DFT results

## AgV2Sr4O9 (Fmm2, #42)
r2SCAN meta-GGA results
net spin moment: 0.06 Bohr magnetons per atom

## RhKRbF6 (F-43m, #216), +1.5% uniaxial strain along [001]
r2SCAN meta-GGA results
net spin moment: 0.11 Bohr magnetons per atom

## Au7Mo (Fm-3m, #225)
DFT (PBEsol) results
net spin moment: 0.42 Bohr magnetons per atom

## Ti3WO8 (C2/m, #12), +2.25% biaxial strain in the (010) plane
DFT (PBE) results
net spin moment: 0.10 Bohr magnetons per atom

## Fe2RbS3 (Cmcm, #63), +1.6% uniaxial strain along [100]
DFT (PBE) results
net spin moment: 0.17 Bohr magnetons per atom

## Ti2Na2Sb2O (I4/mmm, #139)
r2SCAN meta-GGA results
net spin moment: 0.21 Bohr magnetons per atom

## Fe2CsSe3 (Cmcm, #63)
DFT (PBE) results
remark: not the ground state; doubtful
net spin moment: 0.98 Bohr magnetons per atom

## Mn4Cr11Ge5 (R-3m, #166)
DFT (PBE) results
net spin moment: 1.00 Bohr magnetons per atom

## NiCoMn2 (Pmmm, #47), -1.5% biaxial strain in the (001) plane
DFT (PBEsol) results
net spin moment: 0.00 Bohr magnetons per atom

## Mn5CuO8 (I-4m2, #119)
r2SCAN meta-GGA results
net spin moment: 1.43 Bohr magnetons per atom

## V2SSe3 (P3m1), on the lattice of W2SSe3
HSE03 results
net spin moment: 0.33 Bohr magnetons per atom

## Cr3YMgO8 (Cm, #8)
PBE+U results
net spin moment: 0.54 Bohr magnetons per atom